DFT results

- copper indium aluminum oxide Cu3In2AlO6 [C2/m, no. 12], under biaxial strain of +1% in the (001) plane: GGA-PBE electron effective mass m* 0.51 m_0
- Al2BGaP4 [Pmm2, no. 25]: LDA electron effective mass m* 0.41 m_0
- tantalum niobium oxide TaNbO5 [Pm, no. 6], uniaxial ε_[100] = -2.25%, ε⊥ = 0: GGA-PBE (remark: doubtful) electron effective mass m* 0.53 m_0
- MgZnCl4 [C2/m], +1.6% biaxial strain in the (100) plane, other dimensions held: r²SCAN+D4 electron effective mass m* 0.50 m_0
- lithium silver oxide Li3AgO3 [P4_2/mnm, no. 136]: r²SCAN electron effective mass m* 1.20 m_0
- GeO8Si2Sn [C2, no. 5], ε_[100] = +1.6%, uniaxial: PBE+D3(BJ) electron effective mass m* 0.56 m_0
- In2CH2 [I-4m2]: r²SCAN electron effective mass m* 0.25 m_0
- indium scandium nitride InScN2 [P3m1, no. 156], ε_[1-100] = -2%, uniaxial: rev-vdW-DF2 electron effective mass m* 0.20 m_0